Formula  Symmetry  Case  Functional  Remark  Result
Mo  Im-3m  Na substituting for Mo, 1 in 32  r2SCAN  doubtful  substitution energy 3.17 eV
RuCu2Al3  P4/mmm  -  r2SCAN  -  formation energy -0.47 eV per atom
MnHfAs2  P-3m1  -  HSE06  -  density of states within about 0.4 eV of the Fermi level 0.240 states/eV per atom; spin polarisation near the Fermi level 24.56 %; largest spin moment on one atom 4.419 μB
ZnGaAlS4  I-4  Tl_{Zn} defect, 1 in 5  PBEsol  -  net spin moment of the cell 1 μB; largest spin moment on one atom 0.201 μB
GeSb2SeTe3  Pm  sheet, 1 layer  r2SCAN+rVV10  -  mean distance to the nearest neighbour 2.893 Å; height between the outermost atoms 11.13 Å; lattice constant a 4.163 Å; lattice constant b 7.188 Å
Cu3BiS4  I-42m  neutral Bi vacancy, 32-atom cell, from the pure elements  r2SCAN+SOC  doubtful: it includes the strain energy of another functional's geometry  formation energy 2.31 eV
Ti4Pt4Ge3Si  Cm  Pt_{Ge}^{0} defect (site 1 of 3), 36-atom cell, from the pure elements  N12  doubtful: it includes the strain energy of another functional's geometry  formation energy 2.55 eV
CuAl7  P1  V_{Al}^{0} defect (next to 11 Al and 1 Cu), 32-atom cell  PBEsol  -  density of states within about 0.4 eV of the Fermi level 0.357 states/eV per atom
AgCuAl2S4  I-42m  Co_{Al} defect, 1 in 8  r2SCAN  doubtful: the moment doesn't fit the electron count, so bands are partly filled on this k-mesh  net spin moment of the cell 3.111 μB; largest spin moment on one atom 2.380 μB
Cs2ScAgF6 (110)  Fm-3m  6.3 Å film  HSE06  -  mean distance to the nearest neighbour 2.228 Å; distance between the film's outermost nuclei 5.443 Å; shortest distance between two atoms 1.947 Å
RbK2TeH  P4/mmm  Bi substituting for Te, 1 in 8  r2SCAN+D3(BJ)  -  net spin moment of the cell 1 μB; largest spin moment on one atom 0.648 μB
AuAgIn  P3m1  V_{Au}^{0} defect (site 4 of 4), 48-atom cell  PBEsol  doubtful  density of states within about 0.4 eV of the Fermi level 0.294 states/eV per atom
Na2CdSnBr6  R3  Br_{i}^{0} defect, 30-atom cell  LDA  doubtful: the moment doesn't fit the electron count, so bands are partly filled on this k-mesh  net spin moment of the cell 0.761 μB; largest spin moment on one atom 0.149 μB
CsLi2Sb  Pmmn  -  r2SCAN  -  volume 32.0 Å³ per atom
Sr2AlGeAs  P-1  Ge_{Al}^{0} defect, 30-atom cell  r2SCAN  -  mean outward shift of the defect site's first shell of neighbours 0.006 Å; largest shift of a host atom 0.104 Å
Li2TaBiO6  R3  Zr_{Ta} defect, 1 in 7  r2SCAN  -  lattice constant a 5.222 Å; lattice constant c 14.07 Å; mean distance from the doped site to its 6 nearest neighbours 2.086 Å; change in volume per atom 0.840 %
Ag2CoSn3Se8  R-3m  V_{Se}^{0} defect (next to 1 Ag and 3 Sn), 28-atom cell  HSE06  -  net spin moment of the cell 1.808 μB; largest spin moment on one atom 1.203 μB
Rh4CuAl3  Pmmm  -  HSE06  -  density of states within about 0.4 eV of the Fermi level 0.285 states/eV per atom
RhAg3Zn4  P4/mmm  -  mBEEF  -  density of states within about 0.4 eV of the Fermi level 0.242 states/eV per atom
Mg2Pd3Sn (10-10)  P-3m1  15.6 Å film  r2SCAN  -  surface energy 1.18 J/m²
V12Ge3As  Fm-3  -  rMS-RPBEl  -  density of states within about 0.4 eV of the Fermi level 1.137 states/eV per atom
MnAlB (010)  C2/m  8.7 Å film  r2SCAN  -  surface energy 2.05 J/m²
Zr4WGe3  I4/mcm  -  HSE06  -  density of states within about 0.4 eV of the Fermi level 0.389 states/eV per atom
magnesium sulfide  F-43m  -  PBEsol0  -  theoretical band gap 5.16 eV